Computed values

compound  space group  system  functional  result  expt.
InLiSb  F-43m  -  r2SCAN  volumetric mass density 4.69 g/cc; decomposition energy (negative if stable) 212 meV atom⁻¹; cohesive energy 2.40 eV per atom; electronic DOS g(E<sub>F</sub>) 0.99 per eV per atom  -
RbCaH3  Pm-3m  -  r2SCAN+rVV10  volumetric mass density 2.36 g/cc; decomposition energy (negative if stable) 13 meV atom⁻¹; cohesive energy 2.53 eV per atom  -
Al<sub>2</sub>Ga<sub>3</sub>Sc  P4/mmm  -  r2SCAN  volumetric mass density 5.08 g/cc; decomposition energy (negative if stable) 75 meV atom⁻¹; cohesive energy 3.55 eV per atom; electronic DOS g(E<sub>F</sub>) 0.41 per eV per atom  -
NbSiO<sub>7</sub>P  P2<sub>1</sub>  -  r2SCAN  volumetric mass density 2.95 g/cc; decomposition energy (negative if stable) 59 meV atom⁻¹; cohesive energy 6.17 eV per atom  -
Ca<sub>5</sub>Ge<sub>5</sub>H<sub>2</sub>Br<sub>14</sub>  P3m1  -  vdW-DF-cx  volumetric mass density 3.65 g/cc; decomposition energy (negative if stable) 44 meV atom⁻¹  -
Hg<sub>3</sub>O<sub>2</sub>Cl<sub>2</sub>  I2<sub>1</sub>3  -  r2SCAN  volumetric mass density 7.12 g/cc; decomposition energy (negative if stable) 88 meV atom⁻¹; cohesive energy 1.88 eV per atom  Hg3O2Cl2 (monoclinic, P21/c): density = 8.53 g/cm³ (black form)
BaSi2  R3m  -  r2SCAN  volumetric mass density 4.08 g/cc; cohesive energy 4.16 eV per atom; electronic DOS g(E<sub>F</sub>) 0.169 per eV per atom  BaSi2 (orthorhombic BaSi2 type, Pnma): density = 3.68 g/cm³
AlCuLu  P-62m  -  r2SCAN+rVV10  volumetric mass density 8.31 g/cc; decomposition energy (negative if stable) -71 meV atom⁻¹; cohesive energy 4.65 eV per atom; electronic DOS g(E<sub>F</sub>) 0.54 per eV per atom  -
PtSrSbH  P3m1  -  r2SCAN  volumetric mass density 8.10 g/cc; decomposition energy (negative if stable) 49 meV atom⁻¹; cohesive energy 3.91 eV per atom; electronic DOS g(E<sub>F</sub>) 0.35 per eV per atom  -
NiLa<sub>2</sub>GeP  P6<sub>3</sub>/mmc  -  r2SCAN  volumetric mass density 6.12 g/cc; decomposition energy (negative if stable) 33 meV atom⁻¹; cohesive energy 5.11 eV per atom; electronic DOS g(E<sub>F</sub>) 0.52 per eV per atom  -
SnInLiSe<sub>4</sub>  I-4  -  r2SCAN+rVV10  volumetric mass density 4.74 g/cc; decomposition energy (negative if stable) 30 meV atom⁻¹; cohesive energy 3.40 eV per atom  -
MnP-type RuAs  -  -  r2SCAN  volumetric mass density 9.60 g/cc; decomposition energy (negative if stable) 32 meV atom⁻¹; cohesive energy 4.89 eV per atom; electronic DOS g(E<sub>F</sub>) 0.17 per eV per atom  -
Ga<sub>2</sub>ErCa<sub>3</sub>  Pmn2<sub>1</sub>  -  r2SCAN  volumetric mass density 4.30 g/cc; decomposition energy (negative if stable) 40 meV atom⁻¹; electronic DOS g(E<sub>F</sub>) 0.76 per eV per atom  -
AlBe<sub>2</sub>Te<sub>2</sub>Cl<sub>3</sub>  C2  -  r2SCAN+rVV10  volumetric mass density 3.36 g/cc; decomposition energy (negative if stable) 95 meV atom⁻¹; cohesive energy 3.65 eV per atom  -
Pb<sub>2</sub>RbSbTe  R3m  -  r2SCAN+rVV10  volumetric mass density 6.66 g/cc; decomposition energy (negative if stable) 17 meV atom⁻¹; cohesive energy 2.93 eV per atom  -
NaAlS<sub>2</sub>O<sub>8</sub>  P-3  -  r2SCAN  volumetric mass density 2.87 g/cc; decomposition energy (negative if stable) 18 meV atom⁻¹; cohesive energy 4.77 eV per atom  NaAlS2O8 (phase not stated): density = 2.85 g/cm³
N-Nb2O5  C2/m  -  r2SCAN  volumetric mass density 4.46 g/cc; decomposition energy (negative if stable) -71 meV atom⁻¹; cohesive energy 6.75 eV per atom  Nb2O5 (phase not stated): density = 4.6 g/cm³ (given as specific gravity), cohesive energy = 6.85 eV per atom (atomization enthalpy at 298 K, from measured heats, thermochemical cycle)
Ga<sub>2</sub>PtBa<sub>4</sub>  R-3m  -  r2SCAN  volumetric mass density 4.95 g/cc; decomposition energy (negative if stable) 7 meV atom⁻¹; cohesive energy 3.37 eV per atom; electronic DOS g(E<sub>F</sub>) 0.36 per eV per atom  -
Cs2Ge2Br3Cl3  P3m1  -  r2SCAN+rVV10  volumetric mass density 3.67 g/cc; decomposition energy (negative if stable) 42 meV atom⁻¹; cohesive energy 3.18 eV per atom  -
FeZr<sub>3</sub>  C2/m  -  r2SCAN  volumetric mass density 6.77 g/cc; decomposition energy (negative if stable) 77 meV atom⁻¹; cohesive energy 5.43 eV per atom; electronic DOS g(E<sub>F</sub>) 0.96 per eV per atom  -
Pt<sub>3</sub>B<sub>2</sub>  R-3c  spin polarization neglected  r2SCAN  volumetric mass density 16.41 g/cc; cohesive energy 6.13 eV per atom; electronic DOS g(E<sub>F</sub>) 0.129 per eV per atom  -
Hf2ReSi2  P4/mbm  -  r2SCAN  volumetric mass density 12.28 g/cc; decomposition energy (negative if stable) 54 meV atom⁻¹; cohesive energy 6.71 eV per atom; electronic DOS g(E<sub>F</sub>) 0.36 per eV per atom  -
HgBr<sub>2</sub>  P-3m1  -  r2SCAN+D4  volumetric mass density 6.65 g/cc; decomposition energy (negative if stable) 28 meV atom⁻¹  HgBr2 (rhombic, Cmc21): density = 6.109 g/cm³ (298 K)
AuCuCl<sub>4</sub>  C2/c  -  rev-vdW-DF2  volumetric mass density 4.71 g/cc  -
Mg<sub>2</sub>PCl  I-42d  -  r2SCAN+rVV10  volumetric mass density 1.94 g/cc; decomposition energy (negative if stable) 205 meV atom⁻¹; cohesive energy 3.26 eV per atom  -
CdPo  F-43m  -  r2SCAN  volumetric mass density 6.94 g/cc; decomposition energy (negative if stable) -220 meV atom⁻¹; cohesive energy 1.99 eV per atom; electronic DOS g(E<sub>F</sub>) 0.00 per eV per atom  density = 7.2 g/cm³ (sphalerite)
ordered Hf<sub>0.5</sub>Ti<sub>0.5</sub>N  P6<sub>3</sub>/mmc  -  r2SCAN  volumetric mass density 9.88 g/cc; decomposition energy (negative if stable) 51 meV atom⁻¹; cohesive energy 7.03 eV per atom; electronic DOS g(E<sub>F</sub>) 0.03 per eV per atom  -
CaZnNI  P63mc  -  r2SCAN  volumetric mass density 5.10 g/cc; decomposition energy (negative if stable) 336 meV atom⁻¹; cohesive energy 3.10 eV per atom  -
O3-type FeNaO<sub>2</sub>  -  -  r2SCAN  volumetric mass density 4.37 g/cc; cohesive energy 4.60 eV per atom  FeNaO2 (phase not stated): density = 4.05 g/cm³
WLuSe<sub>2</sub>Br<sub>3</sub>  C2  -  r2SCAN+rVV10  volumetric mass density 6.51 g/cc; decomposition energy (negative if stable) 18 meV atom⁻¹; cohesive energy 4.69 eV per atom  -
rhombohedral BiI<sub>3</sub>  R-3  -  r2SCAN+rVV10  volumetric mass density 5.70 g/cc; decomposition energy (negative if stable) -146 meV atom⁻¹; cohesive energy 2.24 eV per atom  density = 5.78 g/cm³ (hexagonal, 298 K), cohesive energy = 1.62 eV per atom (heats of formation)
MnBaGe  P4/nmm  -  r2SCAN+rVV10  volumetric mass density 5.59 g/cc; cohesive energy 3.80 eV per atom; electronic DOS g(E<sub>F</sub>) 0.119 per eV per atom  -